Calculated properties

compound  symmetry  case  method  remark  result
BiNi<sub>2</sub>Te<sub>3</sub>  C2/m, #12  -  r2SCAN+rVV10  -  (ρλ)_max (worst transport axis) 41.7 ×10⁻¹⁶ Ω m²
MgAg5Au6  Cmmm  -  DFT (r2SCAN)  -  interband contribution to ε<sub>2</sub> at 3 eV 5.5; interband contribution to ε<sub>2</sub> at 5 eV 4.5
Y<sub>4</sub>NiB<sub>14</sub>  P4/mnc, #128  -  DFT (r2SCAN)  metallic, and in good metals electrons carry most of the heat  B/G ratio 1.16; longitudinal acoustic velocity 9.19 km s⁻¹; transverse speed of sound 5.82 km s⁻¹; average sound speed v<sub>avg</sub> 6.40 km s⁻¹; Debye temperature 876 K; minimum lattice contribution to the thermal conductivity 2.4 W/mK
Ca<sub>3</sub>Ga<sub>3</sub>Si<sub>2</sub>  Cmcm, #63  -  DFT (r2SCAN)  -  11 component of the elastic stiffness tensor in Voigt notation 132 GPa; 12 component of the elastic stiffness tensor in Voigt notation 29.3 GPa; 13 component of the elastic stiffness tensor in Voigt notation 33.7 GPa; 22 component of the elastic stiffness tensor in Voigt notation 92.8 GPa; 23 component of the elastic stiffness tensor in Voigt notation 28.5 GPa; 33 component of the elastic stiffness tensor in Voigt notation 86.0 GPa
BaMgZn  P-62m, #189  -  DFT (r2SCAN)  metallic, and in good metals electrons carry most of the heat  B/G ratio 2.53; longitudinal acoustic velocity 3.05 km s⁻¹; transverse speed of sound 1.55 km s⁻¹; average sound speed v<sub>avg</sub> 1.74 km s⁻¹; Debye temperature 165 K; minimum lattice contribution to the thermal conductivity 0.35 W/mK
LaBiCu<sub>2</sub>O<sub>2</sub>Se<sub>2</sub>  P4mm, #99  -  hybrid DFT (HSE06)  -  computed band gap 1.01 eV
K<sub>2</sub>SnTe<sub>2</sub>S  C2/m, #12  Mössbauer hyperfine parameters of 119Sn  r2SCAN+rVV10  -  isomer shift (IS) at the Sn site relative to CaSnO<sub>3</sub> or SnO<sub>2</sub> 1.63 mm/s; tin quadrupole splitting Δ 1.05 mm/s; principal component of the electric field gradient at the tin site -11.3 ×10²¹ V/m²; η<sub>Q</sub>(Sn) 0.86
MgCoRh<sub>2</sub>C  P4/mmm, #123  -  DFT (r2SCAN)  -  d<sub>NN</sub>(Co–C) 1.90 Å; d<sub>NN</sub>(Rh–C) 2.02 Å; d<sub>NN</sub>(Mg–Rh) 2.77 Å